Task: estimate the r2SCAN result for monoclinic LaNi2 (C2/m, No. 12).
Answer: electrons per atom (filled shells, La 5d) 2.4, band centre from the Fermi level (filled shells, La 5d) -2.39 eV, electrons per atom (filled shells, La 4f) 0.2, band centre from the Fermi level (filled shells, La 4f) -1.75 eV, electrons per atom (filled shells, Ni 3d) 8.9 and band centre from the Fermi level (filled shells, Ni 3d) -1.87 eV

Q: What does r2SCAN give for rhombohedral FrBi(SeO4)2 (R-3, No. 148)?
A: The energy above hull is 0.0 meV/atom, the density is 5.19 g/cm³ and the formation energy with spin-orbit coupling is -1.052 eV/atom.

Task: estimate the r2SCAN result for monoclinic Ba2RhIr3O12 (C2, No. 5).
Answer: sizes of spin moments (with spin-orbit coupling, Rh) 0.08 μB and net spin moment (with spin-orbit coupling) 0.07 μB per formula unit

Task: estimate the r2SCAN result for Fe2ZnAl (P4/mmm).
Answer: formation energy -0.1 eV/atom

Task: estimate the r2SCAN+rVV10 shifted to the HSE06 gap result for Li2SrSiTe4 (I-42m).
Answer: calculated onset above band gap 1.36 eV, onset of direct absorption at 10 per μm 3.27 eV, direct absorption at 589 nm 0.27 per μm and efficiency of an ideal solar cell 0.5 μm thick by direct absorption 7.3 %

Q: What does r2SCAN give for monoclinic CsC4O2N2H3S (C2/m, No. 12)?
A: The mean electron effective mass is 5.40 m_e.

Task: estimate the r2SCAN result for hexagonal Ti4AlC2Sb (P-6m2, No. 187).
Answer: interband ε2 (0.5 eV) 70, interband ε2 (0.75 eV) 47, interband ε2 (1 eV) 32, interband ε2 (1.25 eV) 28, interband ε2 (1.5 eV) 26 and interband ε2 (2 eV) 15

Task: estimate the r2SCAN result for rhombohedral Ti2Rh2In3 (R-3m, No. 166).
Answer: permittivity at 633 nm (ε1) 2.2 and permittivity at 633 nm (ε2) 20

Task: estimate the r2SCAN+rVV10 shifted to the HSE06 gap result for orthorhombic RbSn3As3 (Pnma, No. 62).
Answer: calculated onset above band gap 0.28 eV, onset of direct absorption at 10 per μm 1.91 eV, direct absorption at 589 nm 17 per μm and efficiency of an ideal solar cell 0.5 μm thick by direct absorption 24.1 %

Task: estimate the r2SCAN+rVV10 result for tetragonal Ni5AlTe2 (I4/mmm, No. 139).
Answer: field gradient Vzz (Al) -0.39 ×10²¹ V/m², field gradient's asymmetry (Al) 0.00, quadrupole coupling size (Al) 1.39 MHz, highest NQR line (Al) 0.417 MHz, field gradient Vzz (Te) -13.3 ×10²¹ V/m² and field gradient's asymmetry (Te) 0.00

Task: estimate the r2SCAN result for tetragonal NiCuSn (P42/mmc, No. 131).
Answer: electrons per atom (filled shells, Sn 5p) 3.0 and band centre from the Fermi level (filled shells, Sn 5p) -3.69 eV

Task: estimate the r2SCAN result for trigonal Tl2Rh2SnS6 (P-31m, No. 162).
Answer: volume 23 Å³/atom

Task: estimate the r2SCAN result for Y2RuPdC (P4/mmm).
Answer: width of hyperbolic range 0.00 eV and mean interband ε2 from 800 to 2500 nm 22

Task: estimate the r2SCAN result for hexagonal HfTiInC (P63mc, No. 186).
Answer: calculated band gap with spin-orbit coupling 0.00 eV

Q: What does r2SCAN+U shifted to the HSE06 gap give for orthorhombic WPO5 (P212121, No. 19)?
A: The calculated onset above band gap is 0.54 eV, the onset of direct absorption at 10 per μm is 1.55 eV, the direct absorption at 589 nm is 46 per μm and the efficiency of an ideal solar cell 0.5 μm thick by direct absorption is 12.9 %.

Task: estimate the r2SCAN result for monoclinic Cr3GaN (P21/m, No. 11).
Answer: volume 12 Å³/atom

Q: What does r2SCAN give for orthorhombic SrMgAuGa2 (Imm2, No. 44)?
A: The interband ε2 (0.5 eV) is 39, the interband ε2 (0.75 eV) is 18, the interband ε2 (1 eV) is 19, the interband ε2 (1.25 eV) is 15, the interband ε2 (1.5 eV) is 18 and the interband ε2 (2 eV) is 22.

Task: estimate the r2SCAN+rVV10 result for rhombohedral Cu3GaTe4 (R3m, No. 160).
Answer: interband ε2 (0.5 eV) 34, interband ε2 (0.75 eV) 13, interband ε2 (1 eV) 9.3, interband ε2 (1.25 eV) 6.6, interband ε2 (1.5 eV) 4.9 and interband ε2 (2 eV) 3.7

Q: What does r2SCAN give for cubic MgPdCuAl (F-43m, No. 216)?
A: The volume is 14 Å³/atom.

Q: What does r2SCAN give for tetragonal LaRhPtP (P4/nmm, No. 129)?
A: The calculated band gap is 0.0 eV.

Task: estimate the r2SCAN result for rhombohedral Sr2CaPdPt8 (R-3m, No. 166).
Answer: unscreened plasma energy of free electrons 3.34 eV, least unscreened plasma energy over polarisations 2.39 eV, plasmonic quality −ε1/ε2 at 633 nm 0.40, sunlight absorbed by an opaque piece 37 %, daylight through a 10 nm film 23 % and width of hyperbolic range 0.00 eV

Q: What does r2SCAN give for La6AgGa2 (Immm)?
A: The electrons per atom (filled shells, La 5d) is 2.2, the band centre from the Fermi level (filled shells, La 5d) is -1.13 eV, the electrons per atom (filled shells, La 4f) is 0.1, the band centre from the Fermi level (filled shells, La 4f) is -0.79 eV, the electrons per atom (filled shells, Ag 4d) is 9.7 and the band centre from the Fermi level (filled shells, Ag 4d) is -4.88 eV.

Q: What does r2SCAN+U give for Ra2SrPuO6 (P21/c)?
A: The formation energy is -3.0 eV/atom.

Task: estimate the r2SCAN result for orthorhombic Gd3ONTe2 (Pnma, No. 62).
Answer: elastic constant (C11) 101 GPa, elastic constant (C12) 43.7 GPa, elastic constant (C13) 40.0 GPa, elastic constant (C22) 128 GPa, elastic constant (C23) 34.0 GPa and elastic constant (C33) 108 GPa

Q: What does HSE06 give for Cs2PtSe2 (Immm)?
A: The calculated band gap is 2.0 eV.

Task: estimate the HSE06 result for trigonal RaZnPH (P3m1, No. 156).
Answer: calculated least direct gap 2.30 eV, calculated band gap with spin-orbit coupling 2.10 eV and calculated least direct gap with spin-orbit coupling 2.29 eV

Task: estimate the r2SCAN result for monoclinic RuTa2(P2O7)3 (P21/c, No. 14).
Answer: hole mass (along b) 11 m_e

Q: What does r2SCAN give for Zr8C3N2 (C2/m)?
A: The elastic constant (C44) is 70.5 GPa, the elastic constant (C55) is 71.4 GPa, the elastic constant (C66) is 124 GPa, the elastic constant (C15) is 13.5 GPa, the elastic constant (C25) is -9.4 GPa and the elastic constant (C35) is 0.6 GPa.

Q: What does r2SCAN give for DyRh4B4 (P42/nmc)?
A: The mean Bader charge (Dy) is 1.76 e, the mean Bader charge (Rh) is -0.33 e and the mean Bader charge (B) is -0.11 e.

Q: What does r2SCAN give for monoclinic Y2VMoSi2C (Cm, No. 8)?
A: The absorption of a small sphere in water (400 to 700 nm) is 14 μm²/μm³ and the absorption of a small sphere in water (700 to 1350 nm) is 4.7 μm²/μm³.

Q: What does r2SCAN+SOC give for orthorhombic K2BaCeS4 (Imma, No. 74)?
A: The valence spin splitting is 0.00 meV, the valence spin splitting coefficient α is 0.00 eV Å, the conduction spin splitting is 0.00 meV and the conduction spin splitting coefficient α is 0.00 eV Å.

Q: What does r2SCAN give for cubic Y6Al2ON (Fm-3m, No. 225)?
A: The states at the Fermi level per eV per atom of its element (Y 4d) is 0.75, the states at the Fermi level per eV per atom of its element (Al 3p) is 0.015, the states at the Fermi level per eV per atom of its element (O 2p) is 0.036 and the states at the Fermi level per eV per atom of its element (N 2p) is 0.025.